DFT results

Y2MgSi2 [No. 127]
functional: r²SCAN
minimum over directions of the phonon-limited resistivity ρ at 300 K (r2SCAN, with SOC correction if any): 24.14 μΩ·cm

Lu2TeO6 [No. 136]
functional: Boltzmann equation in the hybrid HSE06
HSE06 BTE fraction of phonon thermal conductivity arising from intermode tunneling at 300 K: 1.96 %
HSE06 Boltzmann-transport lattice thermal conductivity anisotropy (highest/lowest direction) at 300 K: 1.07
HSE06 lattice thermal conductivity along the least conductive direction at 300 K: 13.89 W/m·K
mean relative phonon linewidth at 300 K (BTE, HSE06): 1.21 %
orientationally averaged κph at T = 300 K from the BTE with HSE06 force constants: 14.54 W/m·K